Simulation summary

Q: What does r2SCAN+D3(BJ)-ATM give for Ba3OS2 (#164) (P-3m1 chemical order, 17% hetero-pairs)?
A: The ΔE relative to the P-3m1 ordered structure (33% unlike pairs) is -1.147 meV per atom.